[DFT-r2SCAN] Mg3Si2 (P4/mbm, tetragonal): heat of formation = -0.1 eV per atom
[r²SCAN+D4] ZnRhTe (P-3m1, trigonal): shear modulus of elasticity = 35 GPa, Young's modulus = 92 GPa
[DFT-r2SCAN] Sc3ThTiCN4 (C2/m, monoclinic): heat of formation = -1.7 eV per atom
[DFT-HSE06] CaCdBe(SO4)F4 (Pmma, orthorhombic): theoretical E_gap = 6.0 eV
[r²SCAN+rVV10] VO2F·H2O (P21), (101) surface: surface energy per unit area = 0.3 J/m^2
[DFT-r2SCAN] Y7Ga16Sb (Cm), (201) surface: surface energy per unit area = 1.0 J/m^2
[DFT-HSE06] Ga2AlS4 (R-3m): theoretical direct gap E_g^dir = 2.65 eV, theoretical E_g^SOC = 2.39 eV
[DFT-r2SCAN] K4Mn15S21 (C2/m, monoclinic): volumetric mass density = 3.52 g/cm3, ΔE vs. competing phases = 51 meV per atom, crystal binding energy relative to isolated atoms = 3.90 eV per atom, density of states at the Fermi energy = 0.24 per eV per atom